Computed values

Calculations on CaTaIr2 [P4/mmm] with DFT (r2SCAN) yield an interband ε2 (3 eV) of 16 and an interband ε2 (5 eV) of 13. Calculations on CuPd2Te6 [P-31m] with r²SCAN+rVV10 yield an interband ε2 (0.5 eV) of 139, an interband ε2 (0.75 eV) of 67, an interband ε2 (1 eV) of 56, an interband ε2 (1.25 eV) of 44, an interband ε2 (1.5 eV) of 36 and an interband ε2 (2 eV) of 18.